Simulation summary

KNa₂CuO₂ (space group I4mm) (without spin polarization) was studied in DFT-r2SCAN, where its calculated density equals 2.98 g/cm³ and its cohesive energy per atom equals 3.33 eV per atom.

Within DFT-HSE06, KPO₃ (space group Pnma) is found to have a calculated Eg (direct) of 6.69 eV, a calculated density of 2.35 g/cm³ and an energy above the lowest-energy combination of other phases of 12 meV atom⁻¹. In experiments on KPO3 (phase not stated), the density is 2.45 g/cm³ (293 K).

Within DFT-HSE06, MnCr₂Te₄ (space group C2/m) is found to have a calculated energy band gap of 0.00 eV.

Within r2SCAN+rVV10, the Bi₂AsSe (0001) surface (space group R3̄m) is found to have an E_surf of 0.29 J/m^2.

Within DFT (LDA), Pd8Sn2As (space group P4/mmm) is found to have a calculated energy band gap of 0.00 eV.

the BaZr₄S₈ (011̄8) surface (space group R3̄m) was studied in r2SCAN+rVV10, where its E_surf equals 0.55 J/m^2.

Within DFT-r2SCAN, U2Ir3Ga (space group P63/mmc) is found to have a shear modulus G of 74 GPa and a Young's modulus (Y) of 197 GPa.

Within DFT-HSE06, ordered Mg₀.₂Cd₀.₈Te (space group R3m) is found to have a calculated energy band gap of 1.78 eV.

ScHfN₂ (space group P6₃/mmc) was studied in r2SCAN+rVV10 (remark: the magnetic order is undecided), where its magnetic moment equals 0.05 μB per atom.

the Mn₂Pd₃ (0 0 1) surface (space group I4/mmm) was studied in RPBE, where its RPBE-calculated hydrogen adsorption energy ΔE_H* equals -0.08 eV, its RPBE-calculated sulfur adsorption energy ΔE_S* equals -1.073 eV and its hydrogen adsorption energy minus sulfur adsorption energy calculated with the RPBE functional equals 0.99 eV.

HgGeS (space group P21/m) was studied in DFT-HSE06, where its calculated Eg (direct) equals 1.89 eV, its calculated SOC-corrected band gap equals 1.05 eV, its calculated density equals 6.27 g/cm³ and its energy above the lowest-energy combination of other phases equals 79 meV atom⁻¹.

Within DFT-r2SCAN, HfCo₃Si₂ (space group C2/m) is found to have a shear modulus G of 109 GPa and a Young's modulus (Y) of 275 GPa.

orpiment (As2S3) (space group P21/c) was studied in DFT-HSE06, where its calculated energy band gap equals 2.72 eV. Experiment gives it a band gap of 2.5 eV (monoclinic).

MnSn2 (space group I4/mcm) was studied in DFT-r2SCAN, where its shear modulus G equals 41 GPa and its Young's modulus (Y) equals 99 GPa.

Within RPBE, ThIr₂Si₂ (space group P4/nmm) (remark: −1.83 eV on another face) is found to have a RPBE-calculated oxygen adsorption energy ΔE_O* of -1.155 eV.

Within DFT-r2SCAN, the Hf₅Ge₂Si₂ (1 0 0) surface (space group Cmce) (remark: on (100), nearest to Ge and Hf) is found to have a dissociation barrier of adsorbed H₂O (r2SCAN) of 0.36 eV, a H₂O dissociated-state energy with the fragments next to each other (r2SCAN meta-GGA) of -2.09 eV and an energy of the H₂O dissociation transition state with the r2SCAN functional of -0.792 eV.

Within DFT-r2SCAN, B20 NiSi (space group P2₁3) is found to have a calculated density of 6.49 g/cm³, an energy above the lowest-energy combination of other phases of 108 meV atom⁻¹, a cohesive energy per atom of 5.01 eV per atom and an electronic density of states at the Fermi level N(EF) of 0.31 per eV per atom. In the lab, NiSi (B31 (MnP type), Pnma) shows a density of 5.86 g/cm³.

TlAg₂₃S₈F₈ (space group P1) (start: HSE06) was studied in G0W0@HSE06, where its minimum direct energy gap Eg from HSE06-based G₀W₀ equals 1.94 eV and its smallest vertical gap relative to the band gap Eg, both from HSE06-based G₀W₀ equals 0.24 eV.

Within PBE0, Ca₂₄Hf₃RuO₃₂ (space group Pm3̄m) (remark: the magnetic order is undecided) is found to have a max. atomic moment of 1.22 Bohr magnetons and a Js of 0.03 T.

The (11-21) surface of LaPtSn (space group P-62m) was studied in DFT-r2SCAN (remark: on the PtSn side of (11−21), with the saddle 0.57 eV below the gas), where its H₂O dissociation barrier starting from the gas-phase molecule at the r2SCAN level equals 0.00 eV.

CoOs₇ (space group P6̄m2) was studied in DFT-r2SCAN, where its E_form equals 0.08 eV per atom.

V2O5 (space group Pnma) was studied in r2SCAN+rVV10, where its shear modulus G equals 36 GPa and its Young's modulus (Y) equals 88 GPa.

Within DFT-HSE06, ordered Ba₁.₅Ca₁.₅MoN₄ (space group P2₁2₁2₁) is found to have a calculated Eg (direct) of 3.30 eV.

Within DFT-r2SCAN, GaRuO₄ (space group P2₁/c) is found to have a K0 of 225 GPa.

Within DFT-r2SCAN, Zr₆C₂N (space group P3̄m1) is found to have an area-averaged γ of the equilibrium crystal shape (ECS) of 1.888 J/m^2, a flatness of the crystal's equilibrium form of 1.05, a degree of elongation of the equilibrium particle shape of 1 and an energy of formation for a particle 5 nanometres in size of -0.662 eV per atom.

thortveitite-type Ca₂As₂O₇ was studied in a search for hops corrected in HSE06 (with a learned potential, which alone relaxed some or all structures) (remark: here with no correction for the supercell's size), where its HSE06 migration barrier of interstitial Cu along the lowest-energy path equals 0.309 eV.

Within B3LYP, In8ZrSi7O28 (space group Cm) is found to have a magnetic moment of 0.00 μB per atom.

Within r2SCAN+rVV10, Sc₃Zn₃N (space group Fd3̄m) is found to have a K0 of 115 GPa.

CsHg₃ (space group P6₃/mmc) was studied in r2SCAN+rVV10, where its calculated density equals 8.79 g/cm³, its energy above the lowest-energy combination of other phases equals 23 meV atom⁻¹, its cohesive energy per atom equals 0.99 eV per atom and its electronic density of states at the Fermi level N(EF) equals 0.51 per eV per atom.

the CuSiO₃ (0 0 1) surface (space group Pmma) was studied in DFT-r2SCAN, where its ionization potential (IP) equals 6.87 eV.

Within r2SCAN+U, pyrochlore Lu₂Mn₂O₇ is found to have a K0 of 216 GPa.

the ordered Mg₀.₂₅Hg₀.₂₅Zn₀.₅Se (1 0 3) surface (space group I4̄2m) was studied in r2SCAN+rVV10, where its E_surf equals 0.59 J/m^2.